Crystal  Space group  Theory  Remark  In₃Al₂N₄As–In₃Al₂P₄As mixing energy (R3m endmembers as reference) [meV per atom]
Al₂In₃PN₃As  #6  r2SCAN  doubtful: the cell and its end members may not have kept one structure  89.67